Formula	System	Method	Remark	Bare-substrate work function [eV]
bare Cu(111) substrate	ordered monolayer of the thiol C4H10S (R-SH → RS* + ½ H2, R = butyl), molecules packed at 3.64 per nm², 1 to a cell	optB88-vdW on rev-vdW-DF2 geometries	not checked against measurements; noisy by about 0.05 eV	5.08